First-principles data

According to WC, Sc4Ru2NiGa (space group R-3m) has a density of states within about 0.4 eV of the Fermi energy of 0.563 states/eV per atom. According to HSE06 hybrid DFT, Y2AuZn7 (space group C222) has a density of states within about 0.4 eV of the Fermi energy of 0.456 states/eV per atom. According to AM05, the Pb_Ge defect in Ti5Ge3 (space group P63/mcm) (1 in every 12 substituted) has a density of states within about 0.4 eV of the Fermi energy of 0.783 states/eV per atom. At the MS0 level, the Vac_Hf (q = 0) defect (next to 3 Hf, 1 Mo and 12 V) in Hf3V8Mo (space group Cm) (calculated in a cell of 36 atoms) shows a density of states within about 0.4 eV of the Fermi energy of 1.318 states/eV per atom. At the TM level, the Zn_Zr (q = 0) defect in ZrZn3 (space group Pm-3m) (calculated in a cell of 32 atoms) shows a density of states within about 0.4 eV of the Fermi energy of 0.615 states/eV per atom. At the DFT (PBEsol) level, the Mn_Fe defect in Sc2Fe3Ir (space group R-3m) (1 in every 12 substituted) shows a density of states within about 0.4 eV of the Fermi energy of 0.909 states/eV per atom, a spin polarization near the Fermi level of -11.21 %, a total magnetic moment per cell of 18.61 μ_B and a largest local magnetic moment (spin contribution) of 1.845 μ_B. According to DFT (PBEsol), a neutral S vacancy in ThAsS (space group P4/nmm) (24-atom cell) has a density of states within about 0.4 eV of the Fermi energy of 0.487 states/eV per atom. According to BEEF-vdW, the V_Sr (q = 0) defect in SrRuCoAs2 (space group I-4m2) (calculated in a cell of 25 atoms) has a density of states within about 0.4 eV of the Fermi energy of 0.437 states/eV per atom. At the HSE06 hybrid DFT level, the Ca_Pd defect in δ-Pd2Al3 (space group P-3m1) (1 in every 18 substituted) shows a density of states within about 0.4 eV of the Fermi energy of 0.206 states/eV per atom. According to mBEEF, the Nb_Sc defect in ScRuNiZn (space group F-43m) (1 in every 8 substituted) has a density of states within about 0.4 eV of the Fermi energy of 0.539 states/eV per atom. At the HSE06 hybrid DFT level, Co substituting for Al in AlB2 (space group P6/mmm) (1 in 18) (remark: doubtful) shows a density of states within about 0.4 eV of the Fermi energy of 0.085 states/eV per atom and a total magnetic moment per cell of 2.283 μ_B. At the HSE06 hybrid DFT level, the V_B (q = 0) defect in Ga3BN2P2 (space group P3m1) (calculated in a cell of 32 atoms) shows a density of states within about 0.4 eV of the Fermi energy of 0.090 states/eV per atom.